Computed values

compound; symmetry; system; functional; remark; net spin moment of the cell [μB]; largest spin moment on one atom [μB]
CoC4N2H4Cl2; -; Si substituting for C in a sheet, 1 in 8; r²SCAN; doubtful: the run may have ended in a false, metastable or unconverged electronic or spin state; 4; 2.606
NaY3SiS7; P63; neutral Na interstitial, 24-atom cell; r²SCAN; -; 1.001; 0.316